DFT results

compound  symmetry  case  method  remark  result
intermetallic Ca3YAl8  P3m1, #156  Ti on the Ca site (TiCa) (next to 12 Al and 4 Ca), on 1 of 9 sublattice sites  r2SCAN  -  a 5.588 Å; cell parameter along the c axis 9.043 Å; doped-site bond distance d_avg, averaged over the 16 nearest neighbours 3.237 Å; change in average atomic volume -2.388 %
Mo2S2SeTe  C2/m, #12  -  rVV10  -  harmonic average of the effective mass of holes over crystal directions 1.118 mₑ; G_VRH 27.97 GPa; isotropic Young's modulus in the Voigt–Reuss–Hill (VRH) scheme 70.35 GPa; ν (Hill average) 0.258
CsK2At3(10-10) surface  P-3m1, #164  4.5 Å thick film  PBEsol  -  surface energy σ 0.18 J m-2
intermetallic Ru4IrRhCo8  Pm, #6  -  MVS  doubtful: the run may have ended in a false, metastable or unconverged electronic or spin state  net magnetization 1.19 μB per atom